formula & space group & case & method & remark & substitutional energy [eV] \\
\hline
Zr4CoNi3 & No. 25 & W_Zr defect (next to 4 Co and 3 Ni), site fraction 1/16 & SOGGA & doubtful: it includes the strain energy of another functional's geometry & 1.19 \\